beta-Si₃N₄, Siᵢ, charge +1, spin 1/2, about S6 symmetry, nucleus: Si with 6 N at 2.51 to 2.53 Å and 6 Si at 2.84 to 2.85 Å, part of the defect and with the most spin
functional: r²SCAN on HSE06 geometries
local spin population from Voronoi analysis: 0.656 electrons

gas-phase dissociative ionization e⁻ + Mg(allyl)2 → Mg(allyl) + allyl⁺ + 2 e⁻
functional: ωB97M-V//ωB97X-D3(BJ)
remark: not checked against measurements
thermochemical onset at 0 K: 10.31 eV

(0001) face of ruthenium with 25% of its hcp hollows filled by oxygen in a 2×2 superstructure, reacted GeCl4 (split into Cl2Ge (on O and Ru) and 2 × Cl (on Ru)), adsorption density 0.99 nm⁻²
functional: r²SCAN on r²SCAN+rVV10 geometries
remark: other products may be lower
work function of the adsorbate-covered surface: 5.56 eV

SiPh(OMe)3 adsorbed on dried amorphous SiO2, with strained, exposed Si and 1.4 free OH per nm², non-dissociative adsorption, θ = 0.69 nm⁻²
functional: HSE06-D3//r²SCAN+rVV10
remark: the same calculation in r2SCAN+rVV10 missed its lab check; one small patch, and a learned potential made the glass; the surface is metastable, as it has a lower form; at best metastable, as a reacted form is lower in r2SCAN+rVV10
E_ads (negative for stable adsorption): -1.78 eV

gas-phase reaction InH2(OMe) → InH3 + HCHO
functional: CCSD(T)//PBE0-D3(BJ)
remark: not checked against measurements
molar enthalpy of reaction, Δ_rH_m, at 298 K: 120.7 kJ/mol

bare Si(100)-p(2×2) surface with asymmetric dimers, recoil ejection of Si from the surface, kick 25° from the outward normal at a random open azimuth to the Si atom, which has 3 Si-Si bonds to the surface and is outermost, 1.18 nm² cell at 0 K
functional: r²SCAN molecular dynamics
remark: this method missed its lab check on differences between elements' cohesive energies
recoil energy at the ejection threshold: 9.31 eV
threshold recoil energy / frozen-atom removal energy: 1.47

HCHO* → CH₂* + O* on Co(0001)
functional: harmonic transition-state theory on optB88-vdW//rev-vdW-DF2
remark: the same calculation in rev-vdW-DF2 missed its lab check on barriers
log10 of the rate constant of the forward reaction in s⁻¹ at 200 °C: 6.4
log10 of the rate constant of the forward reaction in s⁻¹ at 300 °C: 7.6
log10 of the rate constant of the forward reaction in s⁻¹ at 400 °C: 8.4
log10(k_rev/s⁻¹) at 300 °C, per site at unit coverages: 0.6
log₁₀ of the surface reaction probability per collision from the gas phase at 300 °C: -0.9

clean (110) surface of molybdenum, surface Mo atom (bonded to 10 Mo, and to Si of the adsorbate; level with the adsorbate-free surface's top heavy atom) beside reacted SiF4 (split into F3Si (on Mo) and F (on Mo)), adsorption density 0.89 nm⁻²
functional: r²SCAN on r²SCAN+rVV10 geometries
remark: other products may be lower
ground-state QTAIM charge of Mo: 0.02 e
Bader charge of Mo with the core hole (hole charge included): -0.47 e

ZnInGaO₄ (R3m), Y_Ga, ordered model, q = 0, defect density 1e20 cm⁻³, orientational average
functional: PBEsol (partly with r²SCAN force constants) + T-matrix and Boltzmann transport
remark: the same calculation in r2SCAN missed its lab check; the real, disordered material conducts heat much less well
LTC at 300 K with the defect modelled solely by its mass difference ΔM: 23.1 W m⁻¹ K⁻¹
lattice thermal conductivity at 300 K with defect scattering from force-constant changes only: 21.4 W m⁻¹ K⁻¹

amorphous Al₂O₃ at zero adsorbate coverage, reaction Al(HCOO)* + HCOOH(g) → Al(HCOO)2* + H* (on O) at a top Al atom (originally bonded to 3 O), cell area 1.11 nm²
functional: HSE06-D3(BJ)//r²SCAN+rVV10
remark: not checked against measurements; one patch of a glass that a learned potential made
energy of reaction for ligand uptake: -2.58 eV

wurtzite-type Al₀.₇₅Sc₀.₂₅N with indium substituted on 4.17% of the cation sites, fully relaxed, single Al₃₄Sc₁₂In₂N₄₈ SQS
functional: DFT (PBEsol)
remark: not checked against measurements
a: 3.239 Å
c-axis lattice parameter: 5.038 Å

monoclinic HfO₂, Vac_O-Mg_Hf pair, charge -2, on the O site with 4 Hf at 2.14 to 2.25 Å, atom: Mg with 6 O at 2.02 to 2.44 Å, part of the defect
functional: r²SCAN ΔSCF
remark: such values missed their lab check, which had only other elements; the frozen core may make Mg's shifts 10 to 20% too large
Mg 2p core-level binding energy shift relative to substitutional Mg on the Hf site in charge state -2: -0.21 eV
Mg 2p BE shift due to initial-state effects, relative to the Mg-on-Hf defect at q = -2: 0.00 eV
final-state component of the Mg 2p CLS (vs. Mg_Hf with q = -2): -0.21 eV

gas-phase dissociation ZnMe(NEt2) → ZnMe + NEt2
functional: B2GP-PLYP-D3(BJ)//ωB97X-D3(BJ)
remark: not checked against measurements
ΔE_diss(0 K): 3.09 eV

hydroxylated (1̄11) surface of monoclinic ZrO₂, with 4.5 bridging OH groups per nm², tetrakis(dimethylamido)hafnium adsorbed on a full inhibitor layer of acetic acid (bound by AcOH + OH* → C2H3O2* + H2O; 4.5 per nm²), less one molecule per cell,, lateral cell area 1.33 nm², under 10 Pa of gas
functional: transition-state theory on HSE06-D3(BJ)//r²SCAN+rVV10
remark: not checked against measurements; with estimated vibrations
log10 of the equilibrium site occupancy (fraction of sites) by the intact molecule at 250 °C, neglecting reactions: -11.5

Mo(NH₂)(CO)_ads → Mo(NH₂)_ads + CO_ads on Mo₂N(001) (β phase, Mo/N surface termination)
functional: RPBE//rev-vdW-DF2
remark: this method puts whole depositions too far uphill
energy of reaction with all species adsorbed separately: 0.50 eV

gaseous CrI3, name: chromium triiodide
functional: ωB97M-V//ωB97X-D3(BJ)
remark: not checked against measurements; includes a large, rough spin-orbit shift; spin-contaminated
vertical IP: 8.95 eV

bare Cu(111), reaction Hf(MeCp)2Me(OMe) → C14H19HfO* + H* (by C-H scission; Hf(MeCp)2Me(OMe) = methoxo(methyl)bis(methylcyclopentadienyl)hafnium), 1.48 nm² cell, gas at 10 Pa
functional: transition-state theory on optB88-vdW//r²SCAN+rVV10
remark: r2SCAN+rVV10 missed its lab check on sticking probabilities
Arrhenius Ea of the reaction from the adsorbed state at 250 °C: 1.28 eV
log k (base 10, k in s⁻¹) for the surface reaction from the adsorbed state at 250 °C: -1.4
log10(k_−1/s⁻¹) for the reverse step at 250 °C: 4.6
log10 of the probability of reaction per gas-surface collision at 250 °C: -9.7

C₂H₂(ads) on Al₃Sc(111) with Al/Sc termination
functional: rev-vdW-DF2
shortest adsorbate-to-substrate C–Al bond distance: 2.02 Å
shortest adsorbate-to-substrate C–Sc bond distance: 2.42 Å
intra-adsorbate C–H bond length: 1.10 Å
C–C bond distance in the adsorbate: 1.37 Å

the reaction SiH2Cl2* → SiH2Cl* + Cl* on Si-terminated NbSi2(10-12) precovered with 5.2 I per nm², 1.53 nm² cell
functional: rev-vdW-DF2
remark: this method missed its lab check on clean surfaces' barriers; the surface itself rearranges
forward activation barrier from the adsorbed reactant: 1.13 eV
activation energy of the reverse reaction from the separately adsorbed products: 1.71 eV
transition-state energy relative to the gas-phase reactant: 0.61 eV

the aqueous conversion of [MoO2(OH)(H2O)3]⁺ (distorted octahedral, singlet) to [MoO2(OH)(H2O)2]⁺ (trigonal bipyramidal, singlet), balanced by liquid water
functional: r²SCAN-D4/SMD//B3LYP-D4 with no outer waters
remark: not checked against measurements
Gibbs energy change under standard-state conditions at 25 °C: 23.8 kJ/mol

LiAl (Fd-3m), Al vacancy
functional: PBEsol + defect scattering theory
remark: not checked against measurements; may not be converged with the cell's size; a host atom left its site as it relaxed
residual resistivity per atomic percent in the dilute limit: 59.0 μΩ cm per at.%

amorphous 1:1:4 indium-gallium-zinc oxide, Zn atom (bonded to 4 O; 3.05 Å from the defect) at an O vacancy holding one H (charge +1; as H on metal; the missing O was bonded to 1 In and 2 Zn; nearest metals Zn at 1.8 Å, In at 2.0 Å, Zn at 3.0 Å, Zn at 3.1 Å and Ga at 3.1 Å)
functional: LAK on r²SCAN geometries
remark: such values missed their lab check; a learned potential made the glass
C_Q (e²qQ/h) of ⁶⁷Zn: 29.7 MHz

a-Si₄O₅N₂, one CO2 molecule, saddle-point configuration at one model cell's migration bottleneck, inside a ring containing 8 Si, 4 N and 4 O, centre 1.93 Å from the nearest atom of the guest-free glass, minimum guest–host distance 2.29 Å (C–O)
functional: r²SCAN+rVV10
remark: a learned potential made the glass; for the intact gas, which may also react with the glass
atoms-in-molecules (AIM) net molecular charge: -0.05 e
bond length (maximum over the molecule's bonds): 1.168 Å
greatest distance moved by any atom of the glass: 0.57 Å
glass strain energy: 1.19 eV

gaseous GaMe2(SMe), name: (methanethiolato)dimethylgallium
functional: ωB97M-V without VV10//ωB97X-D3(BJ)
remark: not checked against measurements
mean electronic polarisability at zero frequency: 13.5 Å³